First-principles data

Compound & Symmetry & System & Functional & Remark & Calculated direct band gap [eV] & observed \\
\hline
rhombohedral zinc silicon nitride & R3m, #160 & - & HSE06@PBE & - & 2.057 & - \\
rutile titanium(IV) oxide & - & +1% biaxial strain in the (001) plane & GW (G0W0 from PBEsol) & - & 3.392 & unstrained TiO2 (rutile, P42/mnm): smallest direct gap = 3.2 eV \\
aluminium monosulfide & - & 2D sheet, on the lattice of AlSe & LDA (VWN) & - & 2.409 & - \\
GeSc2SeTe3 & Imm2 & - & PBE & doubtful: the gap is so narrow that the bands may be crossed or inverted & 0.168 & - \\
rutile SnO2 & P42/mnm & - & HSE06 & - & 2.655 & band gap = 3.7 eV (rutile, 0 K) \\
Mo2SeTe3 & P3m1 & - & HSE06@PBE & - & 1.240 & - \\
trigonal ordered Ga$_{0.75}$Al$_{0.25}$P & P3m1, #156 & +1% uniaxial strain along [0001] & LDA & - & 1.488 & - \\
hexagonal scandium(III) nitride & P6$_3$/mmc, #194 & - & B3PW91 & - & 2.595 & ScN (rock-salt, Fm-3m): smallest direct gap = 2.1 eV \\
rhombohedral Be$_2$Zn$_3$S$_4$Se & R3m, #160 & +2.4% uniaxial strain along [11-20] & PBE0 & - & 4.613 & - \\
tetragonal ordered Ge$_{0.25}$Si$_{0.75}$ & P-4m2, #115 & - & PBEsol & - & 0.521 & - \\
cubic argentous oxide & Pn-3m, #224 & +3.6% shear strain between [001] and [110] & PBE & doubtful: the gap is so narrow that the bands may be crossed or inverted & 0.034 & unstrained Ag2O (Pn-3m): band gap = 1.2 eV \\
CsKPtF6 & F-43m & +1% uniaxial strain along [111] & B3LYP & - & 5.113 & - \\
rhombohedral strontium titanium oxide & R3m, #160 & - & GW (G0W0 from PBE) & - & 4.151 & SrTiO3 (cubic perovskite): smallest direct gap = 3.75 eV (Γ-Γ) \\
rhombohedral InGaO$_3$ & R32, #155 & - & HSE06@PBE & - & 3.040 & InGaO3 (β-Ga2O3 type, C2/m): band gap = 3.3 eV (approximate) \\
rhombohedral Li$_2$PNbS$_6$ & R3, #146 & +2% uniaxial strain along [1-100] & PBE0@PBE & - & 2.388 & - \\
HfGeTi2O8 & Pmm2 & +0.75% shear strain between [010] and [001] & r2SCAN0 & - & 4.995 & - \\
trigonal ordered ZrS$_{1.5}$Se$_{0.5}$ & P3m1, #156 & - & GFN1-xTB (tight binding) & doubtful: it relaxed to a cell whose proportions differ from the given one's by over 8% & 0.417 & - \\
rhombohedral CdZnGe$_2$O$_6$ & R3, #146 & - & HSE06@PBE & - & 3.763 & - \\
hexagonal Ti$_3$Sn$_3$N$_8$ & P-6, #174 & - & PBEsol & - & 1.527 & - \\
cubic zirconium(IV) silicate & F-43m, #216 & on the lattice of GeSiO4 & LAK & - & 4.894 & - \\
wurtzite zinc(II) sulfide & - & +2% biaxial strain in the (0001) plane, other dimensions held & PBE & - & 1.935 & unstrained ZnS (2H, P63mc): band gap = 3.91 eV (2 K, gap at Gamma) \\
Rb2Mg2SbBi & P4mm & +2% uniaxial strain along [001] & GW (G0W0 from PBE) & - & 0.903 & - \\
hexagonal Sc$_2$GaAlO$_6$ & P-6m2, #187 & - & HSE06 & - & 5.160 & - \\
GeSnO4 & Cmmm & - & GW (G0W0 from PBE) & - & 2.640 & - \\